{"formula": "AlNbO4", "sg": "Cmmm", "case": "(010) surface, 6.6 Å film", "xc": "GGA-PBE", "conduction band minimum below the vacuum level [eV]": 4.18}
{"formula": "WMoS3Se", "sg": "Pm", "case": "sheet, 1 layer", "xc": "vdW-DF-cx", "remark": "doubtful", "conduction band minimum below the vacuum level [eV]": 4.15}